Simulation summary

Cu2CdSnSe3S in Cm, p-type carriers | r2SCAN with spin–orbit coupling (remark: The undoped crystal's own electrons and holes change the coefficient by 10 μV/K or more up to 10¹⁹ per cm³ at 300 K, up to 10²⁰ at 600 K and up to 10²⁰ at 900 K, and the second set's often at heavier doping and lower temperature too. Those values, of which some even have their sign reversed, hang on the gap, and on giving electrons and holes the same relaxation time. r2SCAN usually makes a gap too narrow. HSE06 gives these bands a gap of 0.71 eV) | (PF/τ)_max (300 K): 14 ×10¹⁰ W/(m K² s) | (PF/τ)_max (600 K): 40 ×10¹⁰ W/(m K² s) | (PF/τ)_max (900 K): 64 ×10¹⁰ W/(m K² s)
K3AsSe3 in P213 | r2SCAN+rVV10 | average K vibrational frequency ωav: 111 1/cm | average As vibrational frequency ωav: 164 1/cm | average Se vibrational frequency ωav: 112 1/cm
Sr4Al6O12Te sodalite | r2SCAN | highest polar longitudinal optical phonon frequency: 937 1/cm
BiMnO4 in I41/amd | r2SCAN+U | theoretical electronic band gap: 0.00 eV
AlB2-type MnB2 | r2SCAN | dominant Raman mode frequency: 876 1/cm
Cs3SbO4 in Pnma | HSE06 | high-frequency dielectric constant: 2.77 | index of refraction (n): 1.66 | linear birefringence: 0.005 | normal-incidence reflectance below the band gap: 0.062 | electronic polarizability αe: 17.6 Å³ per formula unit
La8GaAl7O24 in Pm-3m | r2SCAN (remark: has imaginary modes) | most negative phonon frequency: -126 1/cm | maximum phonon frequency: 816 1/cm
Ba3GeO5 in P-43m, p-type carriers | r2SCAN with spin–orbit coupling | Seebeck coefficient at 600 K and a carrier concentration of 1e+18 cm⁻³: 827 uV/K | Seebeck coefficient at 600 K and a carrier concentration of 1e+19 cm⁻³: 628 uV/K | Seebeck coefficient at 600 K and a carrier concentration of 1e+20 cm⁻³: 430 uV/K | Seebeck coefficient at 600 K and a carrier concentration of 1e+21 cm⁻³: 230 uV/K
ZnP in Pbca | r2SCAN | frequency of the strongest IR mode: 301 1/cm | IIR of the strongest band: 138 km/mol | total intensity of the IR-active modes: 557 km/mol | highest polar longitudinal optical phonon frequency: 329 1/cm
LaNi2P2 in I4/mmm | r2SCAN | La RMS displacement per axis at 298 K: 0.077 Å | Ni RMS displacement per axis at 298 K: 0.095 Å | P RMS displacement per axis at 298 K: 0.088 Å
La2SiO4(CO3) in P-1 | r2SCAN | V/N: 12.9 A^3/atom
Sr2ZnBiSb in Cmc21 | r2SCAN+rVV10 and r2SCAN | frequency of the strongest IR mode: 140 1/cm | IIR of the strongest band: 298 km/mol | total intensity of the IR-active modes: 908 km/mol | highest polar longitudinal optical phonon frequency: 169 1/cm
MgTiO3 in P-1, at 600 K | r2SCAN | median speed of heat-carrying phonons along the highest-κ direction: 3.4 km/s | median τph (heat carriers, highest-κ direction): 4.5 ps
Cr2S2IBr in Pmm2, at 600 K | r2SCAN+rVV10 | frequency at which the normalised accumulated lattice thermal conductivity for 100 nm crystallites reaches 50%: 90 1/cm | frequency at which the normalised accumulated lattice thermal conductivity for 100 nm crystallites reaches 90%: 229 1/cm
Ca5Ge2P6 in Pbam | r2SCAN | rms vibrational amplitude of Ca in the a direction at 298 K: 0.098 Å | r.m.s. amplitude of vibration of calcium parallel to the b axis at 298 K: 0.097 Å | u_rms,∥c(Ca, 298 K): 0.099 Å | rms vibrational amplitude of Ge in the a direction at 298 K: 0.083 Å | r.m.s. amplitude of vibration of germanium parallel to the b axis at 298 K: 0.087 Å | u_rms,∥c(Ge, 298 K): 0.085 Å
FeCo6Al5 in Cmmm | r2SCAN | Fe RMS displacement per axis at 0 K: 0.037 Å | Co RMS displacement per axis at 0 K: 0.037 Å | Al RMS displacement per axis at 0 K: 0.045 Å